| Compound | Space group | System | Theory | Remark | Result |
|---|---|---|---|---|---|
| InGaAl2N4 | Pm, #6 | - | DFT-LDA | - | calculated band gap 1.72 eV |
| Sn2O3H2 | R-3 | - | PBE0@PBE | doubtful: the cells may differ in a second way, such as a distortion that only some of them made, so their differences needn't come from the stated change | calculated band gap 3.29 eV |
| MoTaS$_{3}$Se | P$\bar{6}$m2, hexagonal | - | DFT (PBE) | doubtful: the average over energy may be far from the value at the Fermi level itself, and can even change the other way | DOS within ~0.4 eV of E$_{F}$ 0.338 states/eV per atom |
| Te$_{2}$As$_{2}$S | C2/m, monoclinic | -1.2% equibiaxial strain in (100) | PBE+D3(BJ) | - | unit-cell edge length a 13.42 angstrom; lattice parameter b 3.820 angstrom; c-axis length 9.517 angstrom; density 5.989 g/cm3; mean nearest-neighbour distance 2.618 angstrom; shortest Te–X distance (X in the first shell) 2.711 angstrom |